free-standing HfO₂ slab (parent phase: tetragonal P42/nmc, orientation: (100), cation layers: 8), hkl in the 3.6 × 3.6 × 5.2 Å cell setting, O → 2 F substitution at a coverage of 1 per 37 Å² on each surface by r2SCAN+rVV10 (remark: not checked against measurements; it may have no barrier to the lower form; only metastable) → effective coordination number in cation layer 1 from the surface, averaged over both faces 5.7, effective coordination number in cation layer 2 from the surface, averaged over both faces 7.0, effective coordination number in cation layer 3 from the surface, averaged over both faces 6.6, effective coordination number in cation layer 4 from the surface, averaged over both faces 6.8